Ir3PdGeSi3 (space group Pm) | r²SCAN | electronic DOS in a window of about ±0.2 eV centered on the Fermi energy 0.222 states/eV per atom